DFT results

SiO₂(101) surface (α-cristobalite) bearing 4.9 OH/nm² as single silanols, reaction O-AlEt2* + NH3 → O-AlEt(NH2)* + C2H6 (co-reactant's ligand exchange; following O-H* + AlEt3 → O-AlEt2* + C2H6; the grafted Al is bonded to one O and one OH of the surface), 1.63 nm² cell by r2SCAN+rVV10 (remark: this method missed its lab check on barriers) -> activation barrier (from the adsorbed state) 0.75 eV, transition-state energy (relative to the separated reactants) -0.29 eV, reverse barrier (from the adsorbed products) 0.58 eV
Si(111), with one H on each top Si atom, etch step H2O2(g) → H2O (near the surface, with no covalent bond to it) + O (on its neighbour Si and the site's own Si), with the surface's Si-Si (the named bond) parted (the first reaction of H2O2 near the Si-Si back bond of (*Si)3SiH), 1.15 nm² cell by RPBE//r2SCAN+rVV10 (remark: r2SCAN+rVV10 missed its lab check on barriers; a structure isn't fully relaxed; another bond may react more easily) -> activation barrier (from the adsorbed state) 1.01 eV, transition-state energy (relative to the separated reactants) 1.16 eV, reverse barrier 4.81 eV, overall barrier (largest rise from any state to a later one) 1.16 eV